Calculated properties

| compound | system | method | remark | result |
|---|---|---|---|---|
| hydroxylated monoclinic HfO₂(1̄11) surface (2.3 terminal OH/nm², 2.3 bridging OH/nm²) | C atom (in C4H12N2Sb; bonded to 3 H and N; 1.1 Å above the adsorbate-free surface's top heavy atom; one of 3 alike) of the adsorbed product of the step O-H* + Sb(NMe2)3 → O-Sb(NMe2)2* + HNMe2, coverage 0.76 per nm² | r2SCAN ΔSCF on r2SCAN+rVV10 geometries | its lab check passed, but had no case like this; the product may have lower forms; less sure, as electrons probably drifted into a level that the hole pulls down | core-level C 1s binding energy (from the vacuum level of the adsorbate-free surface, calibrated to one measured line) 290.82 eV |
| uncovered (111) face of copper | C atom (bonded to 3 H and O; one of 4 alike) of intact adsorbed Sn(OMe)4, coverage 1.14 per nm² | r2SCAN ΔSCF on r2SCAN+rVV10 geometries | its lab check passed, but had no case like this; partly dissociated, with a bond stretched by over 18%; the hole is probably overscreened in this small cell; a charge-transfer final state, so the main line may lie higher | core-level C 1s binding energy (from the Fermi level, calibrated to one measured line) 286.29 eV |
| α-cristobalite SiO2(101) with 4.9 single silanols per nm² | C atom (in C12H21O5Ti; bonded to O and 3 C; one of 2 alike) of the adsorbed product of the step O-Ti(C5Me5)(OMe)2* + O3 → O-Ti(OMe)2(C5Me5O3)* (earlier: Ti(C5Me5)(OMe)3 binds at O-H and loses OMe as MeOH), coverage 0.61 per nm² | r2SCAN ΔSCF on r2SCAN+rVV10 geometries | its lab check passed, but had no case like this; the product may have lower forms | core-level C 1s binding energy (from the vacuum level of the adsorbate-free surface, calibrated to one measured line) 291.90 eV |
| bare NiSi(010), in the setting Pnma, whose b is the shortest axis | C atom (bonded to 3 H and C) of intact adsorbed BuSH, coverage 0.89 per nm² | RPBE ΔSCF on r2SCAN+rVV10 geometries | its lab check passed, but had no case like this; the thin slab distorts; the surface is metastable, as it has a lower form; at best metastable, as a reacted form is lower; the hole is probably overscreened in this small cell | core-level C 1s binding energy (from the Fermi level, calibrated to one measured line) 284.80 eV |